Task: estimate the r2SCAN result for a sulfur-on-chromium substitution in hexagonal chromium disilicide (1 in every 9 substituted).
Answer: substitution energy 4.94 eV